Relaxed structures from a DFT study of AlH(CH3)2 adsorbed on Al/Co-terminated CoAl(110) precovered with 3.3 PF3 per nm²

They can include metastable forms and reference structures, such as a clean host or a free molecule. Learned potentials proposed many of the starting structures, and made any amorphous part.

A slab (Al33C2Co32F9H7P3), relaxed in rev-vdW-DF2 with the first 32 atoms held:
86
Lattice="9.8332 0 0 -3.2777 9.2708 0 0 0 25" pbc="T T F"
Al 0 0 6
Co 2.458 0 6
Al 4.917 0 6
Co 7.375 0 6
Co -0.819 2.318 6
Al 1.639 2.318 6
Co 4.097 2.318 6
Al 6.555 2.318 6
Al -1.639 4.635 6
Co 0.819 4.635 6
Al 3.278 4.635 6
Co 5.736 4.635 6
Co -2.458 6.953 6
Al 0 6.953 6
Co 2.458 6.953 6
Al 4.917 6.953 6
Co 0.819 1.159 8.007
Al 3.278 1.159 8.007
Co 5.736 1.159 8.007
Al 8.194 1.159 8.007
Al 0 3.477 8.007
Co 2.458 3.477 8.007
Al 4.917 3.477 8.007
Co 7.375 3.477 8.007
Co -0.819 5.794 8.007
Al 1.639 5.794 8.007
Co 4.097 5.794 8.007
Al 6.555 5.794 8.007
Al -1.639 8.112 8.007
Co 0.819 8.112 8.007
Al 3.278 8.112 8.007
Co 5.736 8.112 8.007
Co 7.354 0.02 10.009
Co -0.81 2.313 10.015
Al 1.655 2.311 10.001
Co 4.124 2.302 9.993
Al 6.57 2.335 10.027
Co 0.811 4.639 9.977
Al 3.275 4.633 10.002
Al 8.189 4.63 9.992
Co 5.731 4.654 10.016
Al -0.007 6.943 10.025
Co 7.377 6.939 9.992
Co 2.455 6.955 10.041
Al 4.907 6.965 10.018
Co -0.812 9.261 10.036
Al 1.642 9.264 10.027
Al 6.556 9.262 10.013
Co 2.482 3.46 11.912
Co 5.744 8.099 11.935
Al 8.246 1.138 12.015
Al 3.31 1.164 12.04
Al 0.062 3.447 11.995
Al 4.916 3.487 11.983
Co -0.831 5.692 11.982
Al 1.625 5.754 12.019
Al 6.52 5.82 12.048
Al -1.665 8.086 12.029
Co 0.863 1.155 12.101
Co 5.759 1.163 12.06
Co 7.428 3.54 12.108
Co 4.077 5.769 12.122
Co 0.81 8.077 12.116
Al 3.303 8.116 12.078
H 5.256 1.091 13.507
C 7.921 4.907 13.668
H -0.955 5.581 13.68
Al 6.628 2.257 13.947
P 0.866 1.381 14.122
P 3.986 5.582 14.146
P 0.585 7.866 14.145
H 7.177 5.542 14.19
H 8.25 4.207 14.452
F 0.225 2.691 14.808
F -0.874 7.937 14.818
F 2.905 4.659 14.861
F 0.977 6.51 14.895
F 2.224 1.452 14.954
F 5.207 4.991 15.008
F 0.12 0.353 15.076
F 3.783 6.867 15.065
F 1.289 8.826 15.197
C 6.718 2.224 15.892
H 7.167 1.273 16.221
H 5.699 2.271 16.308
H 7.303 3.048 16.323

A slab (Al33C2Co32F9H7P3), relaxed in rev-vdW-DF2 with the first 32 atoms held:
86
Lattice="9.8332 0 0 -3.2777 9.2708 0 0 0 25" pbc="T T F"
Al 0 0 6
Co 2.458 0 6
Al 4.917 0 6
Co 7.375 0 6
Co -0.819 2.318 6
Al 1.639 2.318 6
Co 4.097 2.318 6
Al 6.555 2.318 6
Al -1.639 4.635 6
Co 0.819 4.635 6
Al 3.278 4.635 6
Co 5.736 4.635 6
Co -2.458 6.953 6
Al 0 6.953 6
Co 2.458 6.953 6
Al 4.917 6.953 6
Co 0.819 1.159 8.007
Al 3.278 1.159 8.007
Co 5.736 1.159 8.007
Al 8.194 1.159 8.007
Al 0 3.477 8.007
Co 2.458 3.477 8.007
Al 4.917 3.477 8.007
Co 7.375 3.477 8.007
Co -0.819 5.794 8.007
Al 1.639 5.794 8.007
Co 4.097 5.794 8.007
Al 6.555 5.794 8.007
Al -1.639 8.112 8.007
Co 0.819 8.112 8.007
Al 3.278 8.112 8.007
Co 5.736 8.112 8.007
Co 2.443 0.012 10.011
Al 4.921 0.009 10.02
Co -0.811 2.3 9.999
Al 1.635 2.322 10.016
Co 4.095 2.316 9.995
Al 6.549 2.305 9.982
Al 3.269 4.643 10.015
Co 5.719 4.641 9.999
Al 8.192 4.625 10.018
Co 0.8 4.657 10.011
Co -2.427 6.94 10.01
Co 2.473 6.952 10.019
Al 4.923 6.954 10.016
Al -3.271 9.261 10.016
Co 4.099 9.264 9.985
Al 0.009 6.963 10.054
Co 7.325 3.394 11.922
Co 2.445 3.5 11.925
Co 5.762 8.097 11.928
Al 8.189 1.122 12.042
Co 5.762 1.18 12.01
Al -0.013 3.459 12.018
Al 4.885 3.482 12.03
Al 6.569 5.773 12.011
Co 0.867 8.199 11.995
Co 0.801 1.153 12.109
Al 3.259 1.183 12.067
Co -0.839 5.744 12.138
Al 1.636 5.838 12.083
Co 4.115 5.804 12.109
Al -1.587 8.11 12.088
Al 3.288 8.133 12.086
H 6.371 2.428 12.964
P 0.634 1.149 14.144
P 4.342 5.804 14.138
Al 4.696 0.081 14.195
P -0.933 5.537 14.177
H 3.54 2.572 14.475
F 9.055 0.862 14.833
F 5.539 4.997 14.818
F 8.266 4.247 14.852
F 4.603 7.155 14.929
C 4.135 1.825 15.026
F 0.959 2.454 14.988
F 0.401 5.521 15.031
F 1.46 0.138 15.05
F 3.211 5.227 15.082
F -1.709 6.601 15.061
H 5.088 2.317 15.294
H 2.081 7.178 15.624
C 1.83 8.23 15.76
H 3.597 1.601 15.962
H 2.648 8.719 16.316
H 0.929 8.285 16.396

A slab (Al33C2Co32F9H7P3), relaxed in rev-vdW-DF2 with the first 32 atoms held:
86
Lattice="9.8332 0 0 -3.2777 9.2708 0 0 0 25" pbc="T T F"
Al 0 0 6
Co 2.458 0 6
Al 4.917 0 6
Co 7.375 0 6
Co -0.819 2.318 6
Al 1.639 2.318 6
Co 4.097 2.318 6
Al 6.555 2.318 6
Al -1.639 4.635 6
Co 0.819 4.635 6
Al 3.278 4.635 6
Co 5.736 4.635 6
Co -2.458 6.953 6
Al 0 6.953 6
Co 2.458 6.953 6
Al 4.917 6.953 6
Co 0.819 1.159 8.007
Al 3.278 1.159 8.007
Co 5.736 1.159 8.007
Al 8.194 1.159 8.007
Al 0 3.477 8.007
Co 2.458 3.477 8.007
Al 4.917 3.477 8.007
Co 7.375 3.477 8.007
Co -0.819 5.794 8.007
Al 1.639 5.794 8.007
Co 4.097 5.794 8.007
Al 6.555 5.794 8.007
Al -1.639 8.112 8.007
Co 0.819 8.112 8.007
Al 3.278 8.112 8.007
Co 5.736 8.112 8.007
Al 4.91 0.001 10.03
Co 7.354 0.016 9.988
Co -0.804 2.317 10.005
Al 1.655 2.317 10.011
Co 4.123 2.306 10.005
Al 6.566 2.337 10.025
Co 0.804 4.639 9.989
Al 3.266 4.639 10.011
Co 5.727 4.643 10.017
Al 8.188 4.628 9.999
Co -2.451 6.942 9.983
Al -0.013 6.942 10.034
Co 2.443 6.958 10.04
Al 4.907 6.966 10.004
Al -3.273 9.264 10
Co -0.817 9.267 10.043
Co 2.449 3.498 11.93
Co 5.728 8.135 11.914
Al 8.206 1.165 11.965
Al 0.043 3.444 12.021
Al 4.884 3.506 12.008
Co -0.908 5.717 12.007
Al 1.597 5.782 12.047
Al 6.496 5.845 12.005
Al -1.66 8.074 12.037
Al 3.288 8.137 12.034
Co 0.811 1.141 12.101
Al 3.266 1.203 12.065
Co 5.744 1.189 12.064
Co 7.416 3.552 12.126
Co 4.069 5.825 12.107
Co 0.79 8.115 12.119
H 5.995 0.655 13.479
C -1.434 4.481 13.744
H -0.923 5.54 13.711
Al 6.498 2.373 13.975
P 0.602 1.023 14.114
P 4.156 5.779 14.135
P 0.805 8.2 14.17
H -0.673 3.906 14.309
H 7.627 4.723 14.495
F 8.995 1.269 14.812
F 3.597 0.26 14.917
F 5.117 4.739 14.91
F -2.383 8.958 14.932
F 2.873 5.436 15.012
F 4.646 7.031 14.98
F 2.162 8.096 15.003
F 1.377 2.009 15.088
F -0.011 7.188 15.085
C 6.403 2.279 15.918
H 5.358 2.396 16.241
H 6.753 1.29 16.253
H 7.006 3.048 16.423

A slab (Al33C2Co32F9H7P3), relaxed in rev-vdW-DF2 with the first 32 atoms held:
86
Lattice="9.8332 0 0 -3.2777 9.2708 0 0 0 25" pbc="T T F"
Al 0 0 6
Co 2.458 0 6
Al 4.917 0 6
Co 7.375 0 6
Co -0.819 2.318 6
Al 1.639 2.318 6
Co 4.097 2.318 6
Al 6.555 2.318 6
Al -1.639 4.635 6
Co 0.819 4.635 6
Al 3.278 4.635 6
Co 5.736 4.635 6
Co -2.458 6.953 6
Al 0 6.953 6
Co 2.458 6.953 6
Al 4.917 6.953 6
Co 0.819 1.159 8.007
Al 3.278 1.159 8.007
Co 5.736 1.159 8.007
Al 8.194 1.159 8.007
Al 0 3.477 8.007
Co 2.458 3.477 8.007
Al 4.917 3.477 8.007
Co 7.375 3.477 8.007
Co -0.819 5.794 8.007
Al 1.639 5.794 8.007
Co 4.097 5.794 8.007
Al 6.555 5.794 8.007
Al -1.639 8.112 8.007
Co 0.819 8.112 8.007
Al 3.278 8.112 8.007
Co 5.736 8.112 8.007
Co 2.441 0.02 10.006
Al 4.916 0 9.974
Al 9.827 -0.001 10.01
Al 1.632 2.327 10.012
Co 4.1 2.307 9.98
Al 6.558 2.322 10.04
Co 9.009 2.32 10.036
Al 3.278 4.63 10.01
Co 5.739 4.632 10.036
Co 0.795 4.654 10
Co -2.433 6.937 10.001
Co 2.483 6.943 10.006
Al 4.929 6.949 10.011
Al 0.006 6.962 10.005
Co 4.085 9.269 9.98
Al 8.188 4.628 10.071
Co 2.443 3.484 11.92
Co 5.746 8.101 11.921
Co 0.856 8.169 11.913
Co 5.708 1.123 12.011
Al 8.174 1.108 12.022
Al 4.873 3.441 12.022
Al 0.007 3.502 12.043
Al 1.669 5.795 12.012
Al 6.575 5.81 12.043
Al -1.649 8.143 12.013
Al 3.318 8.102 12.044
Co 0.802 1.173 12.118
Al 3.259 1.194 12.052
Co 4.114 5.784 12.117
Co -0.759 5.882 12.138
Co 7.342 3.432 12.161
H 1.767 9.196 12.926
H 7.869 4.148 13.927
P -0.501 6.247 14.148
P 0.772 1.131 14.153
Al 6.215 1.865 14.16
P 4.087 5.742 14.152
C 7.348 3.436 14.607
F 0.358 7.462 14.704
F 9.307 0.622 14.941
F 4.046 4.349 14.942
F 1.814 0.269 14.989
F 0.954 2.463 15.002
F 2.926 6.434 14.989
F 5.281 6.362 14.999
F 0.171 5.144 15.073
F -1.765 6.512 15.073
H 8.153 3.019 15.233
H 6.702 4.075 15.23
H 4.473 0.756 15.701
C 5.561 0.92 15.749
H 2.751 9.195 15.82
H 5.79 1.474 16.672

A slab (Al33C2Co32F9H7P3), relaxed in rev-vdW-DF2 with the first 32 atoms held:
86
Lattice="9.8332 0 0 -3.2777 9.2708 0 0 0 25" pbc="T T F"
Al 0 0 6
Co 2.458 0 6
Al 4.917 0 6
Co 7.375 0 6
Co -0.819 2.318 6
Al 1.639 2.318 6
Co 4.097 2.318 6
Al 6.555 2.318 6
Al -1.639 4.635 6
Co 0.819 4.635 6
Al 3.278 4.635 6
Co 5.736 4.635 6
Co -2.458 6.953 6
Al 0 6.953 6
Co 2.458 6.953 6
Al 4.917 6.953 6
Co 0.819 1.159 8.007
Al 3.278 1.159 8.007
Co 5.736 1.159 8.007
Al 8.194 1.159 8.007
Al 0 3.477 8.007
Co 2.458 3.477 8.007
Al 4.917 3.477 8.007
Co 7.375 3.477 8.007
Co -0.819 5.794 8.007
Al 1.639 5.794 8.007
Co 4.097 5.794 8.007
Al 6.555 5.794 8.007
Al -1.639 8.112 8.007
Co 0.819 8.112 8.007
Al 3.278 8.112 8.007
Co 5.736 8.112 8.007
Co 2.442 0.011 10.01
Co 7.354 0.012 10.006
Co -0.804 2.306 10.01
Al 1.641 2.321 10.019
Co 4.116 2.305 10.005
Al 6.556 2.321 10.023
Co 0.801 4.649 10.005
Al 3.28 4.639 10.002
Co 5.739 4.634 9.986
Al 8.192 4.636 10.024
Co -2.44 6.937 10.006
Al 0.003 6.955 10.024
Co 2.456 6.955 9.986
Al 4.915 6.951 10.005
Al 1.64 9.269 10.024
Al 6.553 9.267 10.024
Co 2.473 3.497 11.915
Co 7.377 3.481 11.935
Co 4.098 5.795 11.942
Co 0.823 8.116 11.935
Co 5.724 8.094 11.92
Al 3.275 1.17 12.046
Al 0.012 3.478 12.047
Al 8.19 1.145 12.051
Co 0.823 1.164 12.127
Co 5.738 1.161 12.116
Al 4.911 3.499 12.084
Co -0.819 5.795 12.117
Al 1.662 5.796 12.084
Al 6.525 5.798 12.099
Al -1.65 8.102 12.051
Al 3.292 8.085 12.099
P 0.795 1.117 14.166
P 5.697 1.131 14.16
P -0.838 5.745 14.163
H 3.208 4.504 14.617
F 4.3 1.066 14.924
F -0.499 4.39 14.924
F 9.264 1.22 14.972
F 1.569 2.232 15.021
F 6.302 2.328 15.006
F 7.67 6.072 14.976
F 0.131 6.675 15.005
F -1.898 9.147 14.969
F 3.114 9.23 14.977
H 4.645 4.786 15.623
C 3.546 4.867 15.608
H 3.276 5.935 15.657
Al 2.662 3.786 17.003
H 1.19 4.201 17.464
H 4.645 2.22 17.613
H 3.1 1.344 17.657
C 3.585 2.306 17.895
H 3.535 2.414 18.99

A slab (Al33C2Co32F9H7P3), relaxed in rev-vdW-DF2 with the first 32 atoms held:
86
Lattice="9.8332 0 0 -3.2777 9.2708 0 0 0 27.5" pbc="T T F"
Al 0 0 6
Co 2.458 0 6
Al 4.917 0 6
Co 7.375 0 6
Co -0.819 2.318 6
Al 1.639 2.318 6
Co 4.097 2.318 6
Al 6.555 2.318 6
Al -1.639 4.635 6
Co 0.819 4.635 6
Al 3.278 4.635 6
Co 5.736 4.635 6
Co -2.458 6.953 6
Al 0 6.953 6
Co 2.458 6.953 6
Al 4.917 6.953 6
Co 0.819 1.159 8.007
Al 3.278 1.159 8.007
Co 5.736 1.159 8.007
Al 8.194 1.159 8.007
Al 0 3.477 8.007
Co 2.458 3.477 8.007
Al 4.917 3.477 8.007
Co 7.375 3.477 8.007
Co -0.819 5.794 8.007
Al 1.639 5.794 8.007
Co 4.097 5.794 8.007
Al 6.555 5.794 8.007
Al -1.639 8.112 8.007
Co 0.819 8.112 8.007
Al 3.278 8.112 8.007
Co 5.736 8.112 8.007
Co 2.433 0.016 10.008
Al 9.831 0 10.024
Co -0.821 2.32 10.035
Al 1.644 2.318 10.027
Co 4.096 2.317 9.988
Al 6.553 2.314 10.025
Al -1.636 4.64 10.019
Co 0.823 4.633 9.983
Al 3.278 4.632 10.023
Co 5.738 4.635 10.035
Co 2.481 6.935 10.007
Al 0.001 6.955 10
Al 4.915 6.958 10.027
Co 7.371 6.956 9.984
Al 1.637 9.267 9.997
Co 4.098 9.27 9.989
Co 5.719 1.132 11.932
Co 2.467 3.482 11.945
Co -0.814 5.805 11.931
Co 0.823 8.117 11.907
Co 5.739 8.123 11.946
Al 3.294 1.143 12.101
Co 0.814 1.152 12.113
Al 8.166 1.156 12.066
Al 4.922 3.446 12.064
Al 0.025 3.491 12.056
Co 7.386 3.494 12.106
Al 1.604 5.814 12.083
Co 4.089 5.784 12.109
Al 6.557 5.824 12.055
Al -1.61 8.089 12.088
Al 3.259 8.12 12.098
P 7.499 3.672 14.134
P 3.918 5.753 14.149
P 0.85 1 14.156
F 2.507 6.015 14.845
F -0.934 3.62 14.892
F 6.998 4.994 14.872
F -1.681 9.053 14.86
F 9.329 0.853 14.978
F 1.501 2.138 15.041
F 4.247 4.43 14.969
F 6.747 2.648 15.097
F 4.743 6.757 15.051
H 4.812 0.442 16.742
H 8.079 0.834 17.413
H 4.235 3.597 17.49
Al 5.606 1.434 17.722
C 7.414 0.929 18.287
C 4.684 3.051 18.335
H 4.135 9.211 18.775
H 5.327 3.75 18.89
H 7.876 1.645 18.982
H 3.845 2.777 18.997
